Computed values

r2SCAN gives a neutral vacant Bi site in Rh₂Bi (#225) (24-atom cell) an average nearest-neighbor outward relaxation at the defect site of -0.483 Å and a largest displacement magnitude among host-lattice atoms of 1.028 Å.
PBEsol gives a neutral W-on-Ti antisite (site 1 of 2) in Ti2W3CN4 (P3m1) (40-atom cell) an average nearest-neighbor outward relaxation at the defect site of -0.005 Å and a largest displacement magnitude among host-lattice atoms of 0.032 Å.